DFT (r2SCAN) predicts that KBaRu₄As₄ (space group Cmmm, no. 65) has a mean atomic volume of 21.5 Å^3/atom. r2SCAN+rVV10 gives MoGeAs (space group C2/m, no. 12) a mean atomic volume of 16.7 Å^3/atom. DFT (r2SCAN) gives TbSc4S5 (space group I4/m) a mean atomic volume of 18.4 Å^3/atom. r2SCAN+rVV10 predicts that RbClF₂ (space group R3̄m, no. 166) has a mean atomic volume of 18.4 Å^3/atom.